Calculations on wurtzite-type GaN with calcium substituted on 12.5% and titanium on 12.5% of the cation sites (fully relaxed, single Ga36Ca6Ti6N48 SQS) with PBEsol (remark: not checked against measurements) yield a longitudinal sound velocity v_33^D of 7.12 km/s.

Calculations on a freestanding (101)-oriented ZrO2 thin film 8 cation layers thick, cut from the ferroelectric orthorhombic Pca2_1 phase (polar axis: c, cell: 1x2 (74 Å²), adsorbates: OH⁻ (positive face) and H⁺ (negative face), pairs per cell: 3) with r2SCAN+rVV10 (remark: not checked against measurements; sensitive to the arrangement of H; the k-mesh can miss a band edge) yield a χ (bulk CBM, P⁺ surface) of 2.07 eV and an EA (bulk band edge, negative polar face) of 1.15 eV.

Calculations on an O atom (bonded to 2 In and 2 Zn; 2.75 Å from the defect) at an O vacancy holding one H (charge +1; as H on metal; the missing O was bonded to 3 In and 1 Zn; nearest metals Zn at 2.2 Å, In at 2.2 Å, In at 2.3 Å, In at 2.3 Å and Zn at 3.4 Å) in amorphous In-Zn oxide (In:Zn = 2:1) with LAK on r2SCAN geometries (remark: such values missed their lab check; a learned potential made the glass) yield a ¹⁷O quadrupole coupling constant (C_Q) of -2.80 MHz.

Calculations on the gas-phase reaction Al(CH3)ClI → AlI + CH3Cl with PBE0-D3(BJ) (remark: the same calculation in ωB97M-V missed its lab check on main-group barriers) yield an enthalpy barrier at 298 K for one step of 408.8 kJ/mol and an entropy of activation at 298 K and 1 bar for a single step of -2 J/(mol K).

With r2SCAN, we obtain for an O atom (bonded to 1 In and 2 Ga; 2.78 Å from the defect) at an O vacancy holding one H (charge +1; as H on metal; the missing O was bonded to 2 Ga and 1 Zn; nearest metals Ga at 1.8 Å, Zn at 1.8 Å, Ga at 2.9 Å, Zn at 3.8 Å and Ga at 3.9 Å) in amorphous InGaZnO4 (a-InGaZnO4) (remark: not checked against measurements; a learned potential made the glass; without the cell's charged background, about 0.2 eV higher per unit of positive charge; with the core hole its sign may differ) an initial-state ΔBE(O 1s) vs. the O mean in the defect-free film of 0.35 eV and an initial-state O 1s core-level binding energy shift relative to the same atom in the defect-free structure of 0.04 eV.

With ωB97M-V/SMD//B3LYP-D4 with no outer waters, we obtain for [Ga(C3H2O4)(H2O)4]⁺ in aqueous solution (octahedral, singlet, ligand bound by 2 carboxyl O; ligand, in any protonation state: malonate) a min. Wiberg BO for Ga–O(carboxyl) of 0.49, a max WBI(Ga–O_carboxyl) of 0.50, a Ga–O_w Wiberg bond index (min) of 0.37 and a maximum Ga–OH₂ Wiberg bond index of 0.38.

Calculations on an O atom (of a hydroxyl; neighbours Ga at 2.02 Å (which has 5 O), Ga at 2.02 Å (5 O), Zn at 2.29 Å (5 O); H at 0.971 Å; 0.97 Å from the defect) at interstitial H (charge -1; as a hydroxyl; nearest metals Ga at 2.5 Å, Ga at 2.6 Å, Zn at 2.7 Å, Zn at 2.7 Å and Zn at 3.0 Å) in amorphous In-Ga-Zn oxide (In:Ga:Zn = 2:1:2) with HSE06 on r2SCAN geometries (remark: such values missed their lab check; a learned potential made the glass; it may ionize in a larger cell; metals trap two of the electrons, and in HSE06 such forms are almost never as stable as charge +1; includes a lasting rearrangement of the glass) yield a ¹⁷O quadrupole coupling constant (C_Q) of -6.56 MHz and an electric field gradient asymmetry parameter of 0.78.

With r2SCAN, we obtain for an O atom (neighbours Zn at 1.90 Å (which has 4 O), Zn at 1.96 Å (4 O), In at 2.15 Å (5 O), In at 2.51 Å (6 O); 2.7 Å from the defect) at an O vacancy holding one H (charge +1; as H on metal; the missing O was bonded to 3 In and 1 Zn; nearest metals In at 1.9 Å, In at 2.5 Å, Zn at 2.6 Å, In at 2.7 Å and In at 3.3 Å) in amorphous In-Ga-Zn oxide (In:Ga:Zn = 2:1:1) (remark: such values missed their lab check; a learned potential made the glass; includes a lasting rearrangement of the glass) a ¹⁷O quadrupole coupling constant (C_Q) of -1.29 MHz and an electric field gradient asymmetry parameter of 0.30.

With rev-vdW-DF2, we obtain for AlMeCl2 adsorbed on Ru(0001), with a full layer of H in fcc hollows (coverage 0.99 × 10¹⁴ cm⁻², molecular state) (remark: not checked against measurements; counts from the monomer, though the vapour can be largely dimers) an adsorption energy (negative if bound) of -0.50 eV.

Calculations on the gas-phase dissociative ionization e⁻ + SnMe4 → SnMe3⁺ + CH3 + 2 e⁻ with B2GP-PLYP-D3(BJ)//ωB97X-D3(BJ) (remark: not checked against measurements) yield a thermochemical reaction threshold ΔE(0 K) of 9.22 eV.

With B3LYP-D4/C-PCM, we obtain for the second intermediate in the aqueous oxidation of the Ge-Sn bond of GeF3-SnH3 (a cluster model of GeSn) by H2O2 (3 further explicit waters, etchant at 1 mol/L, multistep oxidation; at this point: adduct) a Ge-Sn bond distance (bond to the leaving group) of 2.650 Å, a new-bond length d(Ge–O) of 2.212 Å and an angle between the newly formed bond and the leaving-group bond of 90 °.

With scalar-relativistic ωB97M-V, we obtain for an isolated pair of neutral Mg and Lu atoms (lowest electronic state found, relative to the separate atoms) (remark: not checked against measurements) a V(r = 2 Å) of 4.206 eV, a V(r = 2.2 Å) of 2.570 eV, a V(r = 2.4 Å) of 1.306 eV, a V(r = 2.6 Å) of 0.523 eV, a V(r = 2.8 Å) of 0.100 eV and a V(r = 3 Å) of -0.105 eV.

Calculations on the NH2* + O* → NH* + OH* step on the (111) surface of Al3Sc with mixed Al/Sc termination with RPBE//rev-vdW-DF2 yield an energy barrier measured from the isolated adsorbed reactants of 1.09 eV.

Calculations on an O atom (bonded to 1 In, 2 Ga and 1 Zn; 2.84 Å from the defect) at an O vacancy holding two H (charge +2; as one H on metal and a hydroxyl; the missing O was bonded to 2 In, 1 Ga and 1 Zn; nearest metals Ga at 1.9 Å, Zn at 2.4 Å, In at 2.7 Å, In at 3.0 Å and In at 3.7 Å) in amorphous InGaZnO_x (In/Ga/Zn molar ratio 3/2/1) with LAK on r2SCAN geometries (remark: such values missed their lab check; a learned potential made the glass) yield a ¹⁷O quadrupole coupling constant (C_Q) of 1.13 MHz.

With rev-vdW-DF2, we obtain for BHOC(CH3)(CHC(CH3)(O))* → BOC(CH3)(CHC(CH3)(O))* + H* on Rh(211) a breaking B-H bond distance at the TS of 1.65 Å, a TS imaginary mode frequency with a frozen slab (absolute value) of 179 cm⁻¹, a net charge on the adsorbate at the saddle point (Bader partitioning) of -0.37 e and an E_ZPE(TS) − E_ZPE(IS) of -0.02 eV.

Calculations on polar orthorhombic (Pca21) HfO2 with Nb on 3.12% of the cation sites and N on 1.56% of the anion sites (stress-free, one quasi-random Hf31NbO63N cell) with LDA yield a mean static dielectric constant at fixed strain of 21.7, a clamped static relative permittivity along a (long axis) of 19.3, a static relative permittivity ε_r along the b axis at constant strain of 24.0 and a static relative permittivity ε_r along the polar c-axis at constant strain of 21.7.

Calculations on the aqueous oxidation of the Ge-Ge bond of GeF3-GeH3 (a cluster model of germanium) by peracetic acid (3 further explicit waters, etchant at 1 mol/L, multistep oxidation) with ωB97M-V/SMD//B3LYP-D4 (remark: this method missed its lab check; in ωB97M-V/SMD it lies below a neighboring minimum, so is no barrier from that side) yield a G_rel of the 2nd TS (H transfer, 25 °C, reference: reactants at infinite separation) of 11.0 kJ/mol.

Calculations on Ca5Ir in Pnma (r2SCAN structure, axes c < a < b) with HSE06 + Boltzmann transport with a constant relaxation time (remark: the same calculation in r2SCAN missed its lab check on Hall coefficients for a constant mean free path) yield an initial slope dρ_H/dB of the ordinary Hall resistivity for B ∥ a at 295 K (negative if electron-like) of -12.1 ×10⁻¹⁰ m³/C, an ordinary Hall effect (OHE) coefficient in a weak b-axis magnetic field at 295 K (negative for electrons) of -4.08 ×10⁻¹⁰ m³/C, an ordinary Hall resistivity per unit field ρ_H/B at 295 K for weak B along c (negative for electron-like conduction) of -8.12 ×10⁻¹⁰ m³/C and a direction-averaged ordinary low-field Hall coefficient R_H at 295 K (negative for electrons) of -8.11 ×10⁻¹⁰ m³/C.

With optB88-vdW//rev-vdW-DF2, we obtain for CH3CH(CH3)OH* dissociation to CH3CH(CH2)OH* + H* at the (110) surface of molybdenum (remark: not checked against measurements) a reaction energy at infinite separation of the adsorbed species of -0.44 eV.

Calculations on solid Ga(C7H11N2)(Me)2 (C7H11N2 has SMILES CN(C)Cc1ccc[n-]1) (molecular solid in P21/c, primitive cell of 4 formula units, assumed to pack like the corresponding aluminum compound) with PBE0-D4//rev-vdW-DF2 (remark: the same calculation in rev-vdW-DF2 missed its lab check on differences between like compounds) yield a ΔE_sub (static, no vibrations) of 94.1 kJ/mol, a ΔH_sub(298 K) estimated as ΔE_static − 2RT of 89.1 kJ/mol and a van der Waals (D4) contribution to the static-lattice sublimation energy of 86.1 kJ/mol.

Calculations on a free-standing (110) film of 16 cation layers cut from zinc blende (F-43m) GaN (orientation given in the axes of a 4.5 × 4.5 × 4.5 Å cell, both faces clean) with r2SCAN+rVV10 (remark: not checked against measurements) yield a surface energy σ (mean of both faces) of 2.26 J/m^2, an energy referenced to the bulk hexagonal wurtzite (P63mc) crystal of 266.0 meV per cation, an energy of the crystal that it was cut from relative to the bulk wurtzite (P63mc) phase of 13.6 meV per cation and a size of the vacuum-level shift from one face to the other of 0.00 eV.

With PBE0-D3(BJ)//ωB97X-D3(BJ), we obtain for the gas-phase dissociative electron attachment e⁻ + (SiMe2OMe)2O → CH3Si(O)(CH3)OCH3⁻ + SiMe2(OMe) (parent molecule: 1,3-dimethoxytetramethyldisiloxane) (remark: not checked against measurements) a thermochemical reaction threshold ΔE(0 K) of 2.85 eV.

Calculations on perovskite-structured BaTiO3 ((111) film at 0% biaxial strain, space group Cm, pseudocubic axes a ≤ b ≤ c) with PBEsol (remark: the same calculation in r2SCAN+rVV10 missed its lab check; functionals give different space groups; the cell is polar, so this may be a frozen ferroelectric's response; r2SCAN+rVV10 missed a lab check of how strain shifts anatase's soft mode) yield a polar soft-mode frequency ω_SM along a of 164 cm⁻¹, a soft-mode wavenumber along b of 164 cm⁻¹, a polar soft-mode frequency ω_SM along c of 164 cm⁻¹, a soft-mode fraction of the ionic dielectric constant along a of 0.31, a soft-mode fraction of the ionic dielectric constant along b of 0.18 and a soft-mode share of the c-axis lattice permittivity of 0.17.

Calculations on an In atom (neighbours O at 2.07, 2.10, 2.18, 2.20, 2.35 and 2.49 Å; nearest metal In at 2.94 Å; 3.03 Å from the defect) at interstitial H (charge +1; as a hydroxyl; nearest metals In at 2.6 Å, In at 2.6 Å, In at 2.9 Å, In at 3.0 Å and In at 3.2 Å) in amorphous In2O3 (a-In2O3) with LAK ΔSCF on r2SCAN geometries (remark: not checked against measurements; a learned potential made the glass; without the cell's charged background, about 0.2 eV higher per unit of positive charge) yield an In 3d core-level shift (CLS) from the mean In binding energy in the pristine film of 0.38 eV.